DFT results

Within LAK on r2SCAN geometries, a Ga atom (bonded to 5 O; 3.22 Å from the defect) at interstitial H (charge -1; as a hydroxyl; nearest metals Ga at 2.5 Å, Ga at 2.5 Å, Ga at 2.7 Å, Ga at 3.2 Å and Ga at 3.2 Å) in Ga2O3 with an amorphous structure (remark: such values missed their lab check; a learned potential made the glass; metals trap two of the electrons) is found to have a ⁷¹Ga C_Q of -18.9 MHz.